HSE06 ΔSCF on r2SCAN+rVV10 geometries run on amorphous SiO2 surface with Si-CH3 species at an areal density of 4.1 nm⁻², Cl atom (bonded to Al) of intact adsorbed AlMe2Cl, coverage 0.69 per nm² (remark: its lab check passed, but had no case like this; one small patch, and a learned potential made the glass) finished: Cl 2p3/2 XPS binding energy referred to the vacuum level of the surface before adsorption and calibrated to a single measured peak = 203.23 eV